compound	space group	system	theory	V/N [Å^3/atom]
monoclinic C2Cr3MoNb	Cm	+1% [001] uniaxial strain	hybrid DFT (HSE06)	10.5
CaLaPTe	R3m	-	DFT-LDA	28.3